Computed values

| Compound | Space group | System | Theory | Remark | Result |
|---|---|---|---|---|---|
| BO adsorbed on Rh(111) | - | - | RPBE//rev-vdW-DF2 | the same calculation in rev-vdW-DF2 missed its lab check | formation energy taking BH3(g), H2O(g) and H2(g) as reference states -1.71 eV |
| (101) surface of α-cristobalite SiO2 with 4.9 Q³ silanols/nm² | - | band of the Si-Cl stretch of Cl bonded to Si (mixed with the skeletal bend at Si bonded to two C, Cl and O; one mode per cell) at the reacting site after the step O-H* + SiMe3Cl → O-SiMe2Cl* + CH4, cell area 1.6 nm² | DFT (PBEsol) | not checked against measurements; the product may have lower forms; rough, from few k-points | I_IR per cell (in-plane, x + y) 71 km/mol |
| antipolar orthorhombic Pbca HfO2 with 6.25% uncompensated O vacancies on the O sites | - | fully relaxed Hf32O60 supercell | r2SCAN meta-GGA | not checked against measurements | calculated bandgap energy (counting any defect levels) 1.2 eV |
| gas-phase reaction Ir(triaz)3 → Ir(triaz)2 + triaz | - | triaz: 1,3-diisopropyltriazenido | a collision-limit estimate on ωB97M(2)//PBE0-D3(BJ) | not checked against measurements | maximum possible log10 k∞ at 200 °C, k∞ in s⁻¹ -12.7; maximum possible log10 k∞ at 300 °C, k∞ in s⁻¹ -6.5; maximum possible log10 k∞ at 400 °C, k∞ in s⁻¹ -2.2 |
| SiH2I adsorbed on the (010) surface of NiSi with mixed Ni/Si termination (lattice parameters b < a < c) | - | - | rev-vdW-DF2 | - | net Bader charge of the adsorbate -0.12 e; work-function difference between the surface with and without the adsorbate, one adsorbate per 1.16 nm² -0.27 eV; maximum harmonic vibrational wavenumber of the adsorbate 2141 cm-1 |
| SiHCl3* → SiCl3* + H* on the Si-terminated (10-11) surface of hexagonal MoSi2 | - | - | RPBE//rev-vdW-DF2 | DFT didn't follow the whole path; the reactant is unbound in this method, so this means little | barrier height from the adsorbed reactant to the transition state 0.63 eV |
| the reaction Ru(PF3)5* → Ru(PF3)4* + PF3* on Ru(0001) precovered with 3.8 N per nm² | - | 1.59 nm² cell | rev-vdW-DF2 | this method missed its lab check on clean surfaces' barriers; an adsorbed state may be short-lived; the barrier may be too high, as the path starts above the reactants' lowest state; further bonds break past the saddle | E_TS − E(separately adsorbed products) 3.20 eV |
| nickel disilicide | No. 225 | N interstitial defect | r2SCAN meta-GGA | the real crystal may never be dilute in its defects | relaxation volume V_rel calculated with a supercell of 192 lattice sites 12.2 Å³; shortest defect–Si distance 1.67 Å; QTAIM charge of the N defect atom -2.08 e |